Computed values

GGA-PBEsol predicts that interfacial Si at coincident Mo(110)/TiN(001) (1 solute per 0.84 nm², 12:10 surface unit cell match, twist angle 26.2°, TiN strain -1.9% and -4.1%) (remark: not checked against measurements; an idealized interface, with no sites tried inside the TiN) has a segregation energy from a substitutional site in bulk Mo (negative if bound) (most stable site) of -1.48 eV.
r²SCAN gives Ag at the bcc Mo Σ19 (116)[1-10] symmetric tilt boundary (solute on the Mo site 1.6 Å away from the interface plane, boundary area of 0.61 nm² per solute atom) (remark: this method missed its lab check) a segregation energy from a substitutional site in bulk Mo (negative if bound) of -1.28 eV.